crystal & symmetry & theory & result \\
\hline
Ag2PbPuBr8 & P-1 & r²SCAN+rVV10 & shortest Ag–Br bond length 2.58 Å; shortest Pu–Br bond length 2.74 Å; shortest Pb–Br bond length 2.98 Å \\
W2TeSe3 & P3m1 & r²SCAN+rVV10 & shortest W–Se bond length 2.53 Å; shortest W–Te bond length 2.70 Å \\